Simulation summary

At the HSE06+D3(BJ) level, C6H5FN2 (space group P-1) (at 6 GPa) shows a theoretical energy gap of 4.2 eV.
At the DFT-PBEsol level, trigonal Ba$_{2}$NiPtO$_{6}$ (space group P3m1, trigonal) (remark: doubtful) shows a theoretical energy gap of 0.7 eV.
At the evGW0@r2SCAN level, KPH (space group P1) (+1.5% uniaxial strain along [100]) shows a theoretical energy gap of 4.1 eV.
According to DFT-PBEsol, tetragonal CaTeSe$_{2}$ (space group P4mm, tetragonal) has a theoretical energy gap of 0.0 eV.
At the TPSS level, orthorhombic AgSn$_{2}$Se$_{3}$ (space group Immm, orthorhombic) (-1% biaxial strain in the (001) plane) shows a theoretical energy gap of 0.0 eV.
In the lab, V3Al (A15, Pm-3n) shows a band gap of 0 eV (a metal, no gap). According to DFT-r2SCAN, tetragonal V$_{3}$Al (space group P4/mmm, tetragonal) has a theoretical energy gap of 0.0 eV.
At the DFT-HSE06 level, orthorhombic AuNa$_{2}$AsS$_{4}$ (space group Pmn2$_{1}$, orthorhombic) (on the lattice of AgNa2AsS4) shows a theoretical energy gap of 2.0 eV.
At the r2SCAN+rVV10 level, monoclinic SnPt$_{2}$SeS$_{2}$ (space group C2/m, monoclinic) shows a theoretical energy gap of 0.0 eV.